Simulation summary

r²SCAN+rVV10 gives HexSH adsorbed on α-cristobalite SiO2(101) with 4.9 single silanols per nm² (molecularly adsorbed at 0.61 per nm²) a shortest hydrogen bond donated by surface O-H groups, H···S distance of 2.22 angstrom and a largest S-C bond length change, adsorbed minus free molecule of 0.010 angstrom.